{"compound": "bare Ru(0001)", "system": "RuO4 adsorbed on a full inhibitor layer of benzaldehyde (bound by benzaldehyde → C7H5O* + ½ H2; 2.5 per nm²), 1.57 nm² cell", "method": "r2SCAN+rVV10", "remark": "not checked against measurements", "molecular ΔE_ads (negative for binding) [eV]": -1.98}
{"compound": "amorphous SiO2 with 4.1 OH per nm²", "system": "H2O adsorbed on a full inhibitor layer of butyltrihydroxysilane (bound by Si(nBu)(OH)3 + H* → SiC4H11O2* + H2O; 2.8 per nm²), 1.45 nm² cell", "method": "HSE06-D3(BJ)//r2SCAN+rVV10", "remark": "r2SCAN+rVV10 missed its lab check on layers' densities and losses; one patch of a glass that a learned potential made; the slab has a lower form", "molecular ΔE_ads (negative for binding) [eV]": -0.75}
{"compound": "bare W(110)", "system": "tricarbonyl(trimethylenemethane)ruthenium adsorbed on a full inhibitor layer of aniline (bound by aniline → C6H6N* + ½ H2; 2.7 per nm²), 1.48 nm² cell", "method": "optB88-vdW//r2SCAN+rVV10", "remark": "not checked against measurements", "molecular ΔE_ads (negative for binding) [eV]": -0.81}
{"compound": "clean Cu(111) surface", "system": "tetraisopropoxohafnium adsorbed on a full inhibitor layer of acetic acid (bound by AcOH → C2H3O2* + ½ H2; 6.7 per nm²), 1.48 nm² of surface per supercell", "method": "optB88-vdW//r2SCAN+rVV10", "remark": "not checked against measurements", "molecular ΔE_ads (negative for binding) [eV]": -1.07}
{"compound": "clean TiN(100) surface", "system": "MoO2Cl2 adsorbed on a full inhibitor layer of methanesulfonic acid (bound by MeSO3H → CH3SO3* + ½ H2; 5.6 per nm²), less one molecule per cell,, 1.78 nm² of surface per supercell", "method": "r2SCAN+rVV10", "remark": "not checked against measurements; its electronic state is in doubt", "molecular ΔE_ads (negative for binding) [eV]": -1.89}
{"compound": "a-Ta2O5 (4.7 OH/nm²) bearing O-Ru(EtCp)* formed by O-H* + Ru(EtCp)(dmpd) → O-Ru(EtCp)* + Hdmpd", "system": "H2 adsorbed, 1.27 nm² of surface per supercell", "method": "r2SCAN+rVV10", "remark": "not checked against measurements; a bond of the adsorbed molecule is much longer than in the gas; one patch of a glass that a learned potential made; the precursor's own reaction is doubtful; the slab has a lower form", "molecular ΔE_ads (negative for binding) [eV]": -0.50}
{"compound": "non-crystalline Si3N4 with 4.3 surface NH2 and 4.3 surface NH per square nanometer", "system": "tetrakis(dimethylamido)hafnium adsorbed on a full inhibitor layer of (3-aminopropyl)triethoxysilane (bound by APTES → SiC9H22NO3* + H*; 1.7 per nm²), less one molecule per cell,, 1.16 nm² of surface per supercell", "method": "optB88-vdW//r2SCAN+rVV10", "remark": "not checked against measurements; one patch of a glass that a learned potential made; the slab has a lower form", "molecular ΔE_ads (negative for binding) [eV]": -1.21}
{"compound": "amorphous Al2O3 surface bearing 7.2 OH groups per nm²", "system": "H2 adsorbed on a full inhibitor layer of butanoic acid (bound by nPrCOOH + OH* → C4H7O2* + H2O; 4.5 per nm²), 1.11 nm² of surface per supercell", "method": "optB88-vdW//r2SCAN+rVV10", "remark": "r2SCAN+rVV10 missed its lab check on layers' densities and losses; one patch of a glass that a learned potential made; the reference surface relaxed to a lower form; the slab has a lower form", "molecular ΔE_ads (negative for binding) [eV]": -0.11}
{"compound": "amorphous WO3 with 4.1 OH per nm² (a model of tungsten's native oxide)", "system": "MoCl5 adsorbed on a full inhibitor layer of 3-hexyne (bound by hexyne + H* → C6H11*; 2.7 per nm²), 1.46 nm² cell", "method": "HSE06-D3(BJ)//r2SCAN+rVV10", "remark": "not checked against measurements; one patch of a glass that a learned potential made", "molecular ΔE_ads (negative for binding) [eV]": -0.86}
{"compound": "amorphous HfO2 surface bearing 6.7 OH groups per nm²", "system": "(cyclopentadienyl)trimethoxohafnium adsorbed on a full inhibitor layer of acetic acid (bound by AcOH + OH* → C2H3O2* + H2O; 6.7 per nm²), less one molecule per cell,, 1.19 nm² of surface per supercell", "method": "optB88-vdW//r2SCAN+rVV10", "remark": "not checked against measurements; includes a rearrangement of the surface; one patch of a glass that a learned potential made", "molecular ΔE_ads (negative for binding) [eV]": -0.97}
{"compound": "amorphous MoO3 with 4.1 OH per nm² (a model of molybdenum's native oxide), carrying the product of O-H* + Ru(EtCp)2 → O-Ru(EtCp)* + EtCpH", "system": "H2 adsorbed, 1.46 nm² of surface per supercell", "method": "r2SCAN+rVV10", "remark": "not checked against measurements; one patch of a glass that a learned potential made; the reference surface relaxed to a lower form", "molecular ΔE_ads (negative for binding) [eV]": -0.09}
{"compound": "H-terminated Ge(100)-(2×1), one H per surface dimer atom", "system": "aniline adsorbed, 1.28 nm² of surface per supercell", "method": "rev-vdW-DF2//r2SCAN+rVV10", "remark": "not checked against measurements", "molecular ΔE_ads (negative for binding) [eV]": -0.36}
{"compound": "clean Mo(110) surface", "system": "MoO2Cl2 adsorbed on a full inhibitor layer of hexanethiol (bound by HexSH → C6H13S* + ½ H2; 5.9 per nm²), 1.54 nm² of surface per supercell", "method": "r2SCAN+rVV10", "remark": "not checked against measurements; it binds more strongly between the inhibitors", "molecular ΔE_ads (negative for binding) [eV]": -0.69}
{"compound": "disordered RuO2 layer on Ru(0001), with 3.8 OH per nm² (a model of ruthenium's native oxide), carrying the product of O-H* + MoF6 → O-MoF5* + HF", "system": "H2 adsorbed, 1.57 nm² of surface per supercell", "method": "rev-vdW-DF2//r2SCAN+rVV10", "remark": "not checked against measurements; its electronic state is in doubt; one patch of a glass that a learned potential made; the precursor's own reaction is doubtful", "molecular ΔE_ads (negative for binding) [eV]": -0.13}
{"compound": "amorphous TiO2 with 4.1 OH per nm², carrying the product of O-H* + Ru(acac)3 → O-Ru(acac)2* + Hacac", "system": "H2 adsorbed, 1.46 nm² of surface per supercell", "method": "rev-vdW-DF2//r2SCAN+rVV10", "remark": "not checked against measurements; one patch of a glass that a learned potential made; the precursor's own reaction is doubtful", "molecular ΔE_ads (negative for binding) [eV]": -0.10}